Compound, Case, Theory, Remark, Result
(110)-oriented silicon with hydrogen surface termination outside the reaction site, "band of the Si-Si stretch of SiH3 bonded to Si (mixed with the Ge-Si stretch of SiH2 bonded to Ge and Si; one mode per cell) at the reacting site after the step Si2H6(g) → Si2H5* + H* (at two bonded surface atoms (bare Ge and bare Ge)), lateral cell size 1.3 nm²", DFT (PBEsol), "not checked against measurements; the product may have lower forms; rough, from few k-points", "absolute IR intensity A per cell (E ∥ surface, both directions summed) 3.9 km/mol"
amorphous SiO₂ surface model (OH coverage = 4.1 nm⁻²), "band of the symmetric Si-C stretch of CH3 bonded to Si (mixed with the motion of the slab's own bonds; one mode per cell) at the reacting site before the step O-H* + O-SiMe2(NMe2)* → (O)2SiMe2* + HNMe2 (earlier: SiMe2(NMe2)2 binds at O-H and loses NMe2 as HNMe2), lateral cell size 1.5 nm²", rev-vdW-DF2, "not checked against measurements; one small patch, and a learned potential made the glass; less sure, as it couples to atoms that were held", IR intensity per cell with the field normal to the surface 5.2 km/mol